Calculated properties

compound & system & theory & shortest Sr–B interatomic distance [Å] & energy penalty for distorting the sheet [eV] \\
\hline
one Sr atom on free-standing monolayer h-BN with a four-atom hole (one N and its three neighbours) whose 6 rim atoms each carry one H & at the transition state for passing through & r²SCAN+rVV10 & 2.90 & 1.60 \\